Within r2SCAN+rVV10, melt-quenched amorphous 55.7SiO2-41.2MgO-3.1B2O3 (mol%) (remark: a learned potential made the glass) is found to have a specific mass of 2.57 g/cm^3.

Within a learned potential, melt-quenched amorphous Al0.46Si0.4Ta0.14O1.503N0.225 is found to have a specific mass of 3.493 g/cm^3, an atomic density (N) of 75.336 atoms/nm³ and an average cation coordination of 4.288.

melt-quenched amorphous 79Al2O3-21P2O5 (mol%) was studied in r2SCAN+rVV10 (remark: a learned potential made the glass), where its specific mass equals 2.85 g/cm^3.

melt-quenched amorphous Ge40Se52Te8 was studied in r2SCAN+rVV10 (remark: a learned potential made the glass), where its specific mass equals 4.64 g/cm^3.

melt-quenched amorphous Ge35Se35Te30 was studied in r2SCAN+rVV10 (remark: a learned potential made the glass), where its gravimetric density equals 4.846 g/cm^3, its Young's modulus equals 20.564 GPa, its average number of nearest neighbors per atom equals 2.717, its average nearest-neighbor bond length equals 2.511 Å and its formation energy E_f equals -0.079 eV atom⁻¹.

melt-quenched amorphous Ge29Ga14Se40Te17 was studied in r2SCAN+rVV10 (remark: a learned potential made the glass), where its specific mass equals 4.89 g/cm^3.

amorphous Sb39Ge17Te44 was studied in r2SCAN+rVV10 (remark: a learned potential made the glass), where its gravimetric density equals 5.840 g/cm^3, its Young's modulus equals 25.051 GPa, its average number of nearest neighbors per atom equals 2.870, its average nearest-neighbor bond length equals 2.829 Å and its formation energy E_f equals 0.054 eV atom⁻¹.

melt-quenched amorphous 63.9La2O3-36.1TiO2 (mol%) was studied in r2SCAN+rVV10 (remark: a learned potential made the glass), where its gravimetric density equals 5.826 g/cm^3, its Young's modulus equals 85.723 GPa, its average cation CN equals 6.355, its average nearest-neighbor bond length equals 2.372 Å and its formation energy E_f equals -3.661 eV atom⁻¹.

Within r2SCAN+rVV10, melt-quenched amorphous 63.5SiO2-17.6Al2O3-18.8CaO (mol%) (remark: a learned potential made the glass) is found to have a gravimetric density of 2.575 g/cm^3, a Young's modulus of 72.505 GPa, an average cation CN of 4.405, an average nearest-neighbor bond length of 1.851 Å and a formation energy E_f of -3.112 eV atom⁻¹.

Within r2SCAN+rVV10, melt-quenched amorphous Sb46S54 (remark: a learned potential made the glass) is found to have a specific mass of 4.27 g/cm^3.

a-Fe85P15 was studied in r2SCAN (remark: a learned potential made the glass), where its gravimetric density equals 7.233 g/cm^3, its average number of nearest neighbors per atom equals 12.418, its average nearest-neighbor bond length equals 2.570 Å and its formation energy E_f equals -0.056 eV atom⁻¹.

Within r2SCAN+rVV10, amorphous In54Sn40Si6 oxide (remark: a learned potential made the glass) is found to have a specific mass of 6.53 g/cm^3.

melt-quenched amorphous P10Se77S13 was studied in r2SCAN+rVV10 (remark: a learned potential made the glass), where its gravimetric density equals 3.709 g/cm^3, its Young's modulus equals 11.790 GPa, its average number of nearest neighbors per atom equals 2.100, its average nearest-neighbor bond length equals 2.300 Å and its formation energy E_f equals 0.065 eV atom⁻¹.

Within a learned potential, melt-quenched amorphous Ge9Sb9Te50.8Se31.2 is found to have a specific mass of 5.188 g/cm^3, an atomic density (N) of 29.203 atoms/nm³ and an average number of nearest neighbors per atom of 2.441.

Within r2SCAN+rVV10, melt-quenched amorphous Si0.79La0.21O0.686N0.806 (remark: a learned potential made the glass) is found to have a gravimetric density of 3.739 g/cm^3, a Young's modulus of 131.656 GPa, an average cation CN of 4.620, an average nearest-neighbor bond length of 1.984 Å and a formation energy E_f of -2.073 eV atom⁻¹.

Within r2SCAN+rVV10, melt-quenched amorphous Zr0.8Mg0.12Sr0.08O1.377N0.282 (remark: a learned potential made the glass) is found to have a specific mass of 5.18 g/cm^3.

melt-quenched amorphous Ge33Te45Se22 was studied in r2SCAN+rVV10 (remark: a learned potential made the glass), where its specific mass equals 5.10 g/cm^3.

Within r2SCAN+rVV10, amorphous In48Sn25Ga18Al9 oxide (remark: a learned potential made the glass) is found to have a specific mass of 6.26 g/cm^3.

amorphous Si62Ta38 oxide was studied in a learned potential, where its specific mass equals 4.005 g/cm^3, its atomic density (N) equals 63.470 atoms/nm³ and its average cation coordination equals 4.449.

Within r2SCAN+rVV10, amorphous Ge29Sb19Se29Te23 (remark: a learned potential made the glass) is found to have a gravimetric density of 5.277 g/cm^3, a Young's modulus of 24.756 GPa, an average number of nearest neighbors per atom of 2.830, an average nearest-neighbor bond length of 2.640 Å and a formation energy E_f of -0.054 eV atom⁻¹.

melt-quenched amorphous 67ZrO2-17TiO2-16HfO2 (mol%) was studied in r2SCAN+rVV10 (remark: a learned potential made the glass), where its gravimetric density equals 5.914 g/cm^3, its Young's modulus equals 141.456 GPa, its average cation CN equals 6.420, its average nearest-neighbor bond length equals 2.102 Å and its formation energy E_f equals -3.611 eV atom⁻¹.

Within r2SCAN+rVV10, melt-quenched amorphous 56.2Nb2O5-21.9GeO2-21.9ZrO2 (mol%) (remark: a learned potential made the glass) is found to have a specific mass of 4.35 g/cm^3.

Within r2SCAN, amorphous Fe77B13Nb10 (remark: a learned potential made the glass) is found to have a specific mass of 7.63 g/cm^3.

amorphous Si61Y39 oxynitride with 14% N was studied in r2SCAN+rVV10 (remark: a learned potential made the glass), where its specific mass equals 3.72 g/cm^3.